{"formula": "diamond cubic Si", "case": "S–Cl complex (S_{Si}–Cl_{i}), charge 0, Cs symmetry, atom: the defect's S, with 2 Si as neighbours", "xc": "r2SCAN meta-GGA", "largest wavenumber from the one-atom partial Hessian (rest of the lattice frozen) [1/cm]": 374, "second-highest vibrational wavenumber from the single-atom partial Hessian (all other atoms frozen) [1/cm]": 262, "Einstein wavenumber along the softest principal axis (all other atoms fixed) [1/cm]": 198, "Einstein wavenumber ν̃_E in the stiffest direction with the remaining atoms held fixed (supercell of 64 sites, one k-point) [1/cm]": 375}
{"formula": "wurtzite AlN", "case": "O–O complex (O_{N}–O_{N}), charge 0, C1 symmetry, atom: the defect's O with the longer distance to its nearest Al, with 3 Al as neighbours", "xc": "r2SCAN meta-GGA", "largest wavenumber from the one-atom partial Hessian (rest of the lattice frozen) [1/cm]": 607, "second-highest vibrational wavenumber from the single-atom partial Hessian (all other atoms frozen) [1/cm]": 544, "Einstein wavenumber along the softest principal axis (all other atoms fixed) [1/cm]": 365}
{"formula": "B4 ZnO", "case": "Li in an interstitial position, charge +1, C3v symmetry, atom: the defect's Li, with 3 O and 6 Zn as neighbours", "xc": "r2SCAN meta-GGA", "largest wavenumber from the one-atom partial Hessian (rest of the lattice frozen) [1/cm]": 501, "second-highest vibrational wavenumber from the single-atom partial Hessian (all other atoms frozen) [1/cm]": 491, "Einstein wavenumber along the softest principal axis (all other atoms fixed) [1/cm]": 397}
{"formula": "4H-SiC", "sg": "P63mc", "case": "Sc on Si's site next to interstitial C, 4H polytype, charge 0, Cs symmetry, atom: the defect's C, with 1 C, 1 Si and 1 Sc as neighbours", "xc": "r2SCAN meta-GGA", "largest wavenumber from the one-atom partial Hessian (rest of the lattice frozen) [1/cm]": 1288, "second-highest vibrational wavenumber from the single-atom partial Hessian (all other atoms frozen) [1/cm]": 606, "Einstein wavenumber along the softest principal axis (all other atoms fixed) [1/cm]": 408}
{"formula": "β-Ga2O3", "sg": "C2/m", "case": "Cl on O's site, charge +1, at a 3-fold site of O, Cs symmetry, atom: the defect's Cl, with 3 Ga and 2 O as neighbours", "xc": "RPBE at r2SCAN's lattice", "largest wavenumber from the one-atom partial Hessian (rest of the lattice frozen) [1/cm]": 335}
{"formula": "B1 MgO", "case": "B–B complex (B_{Mg}–B_{Mg}), charge +2, Ci symmetry, atom: one of the defect's two B, with 3 O and 3 Mg as neighbours", "xc": "r2SCAN meta-GGA", "largest wavenumber from the one-atom partial Hessian (rest of the lattice frozen) [1/cm]": 1058, "second-highest vibrational wavenumber from the single-atom partial Hessian (all other atoms frozen) [1/cm]": 979, "Einstein wavenumber along the softest principal axis (all other atoms fixed) [1/cm]": 659}
{"formula": "monoclinic ZrO2", "case": "Al–Si complex (Al_{Zr}–Si_{Zr}), charge -1, C1 symmetry, atom: the defect's Al, with 6 O as neighbours", "xc": "r2SCAN meta-GGA", "largest wavenumber from the one-atom partial Hessian (rest of the lattice frozen) [1/cm]": 420, "second-highest vibrational wavenumber from the single-atom partial Hessian (all other atoms frozen) [1/cm]": 372, "Einstein wavenumber along the softest principal axis (all other atoms fixed) [1/cm]": 342}
{"formula": "HfO2", "sg": "Pca2_1, #29", "case": "N–Y complex (N_{O}–Y_{Hf}), charge +2, at a 3-fold site of O, C1 symmetry, atom: the defect's N, with 2 O and 2 Hf as neighbours", "xc": "r2SCAN meta-GGA", "largest wavenumber from the one-atom partial Hessian (rest of the lattice frozen) [1/cm]": 811, "second-highest vibrational wavenumber from the single-atom partial Hessian (all other atoms frozen) [1/cm]": 581, "Einstein wavenumber along the softest principal axis (all other atoms fixed) [1/cm]": 541}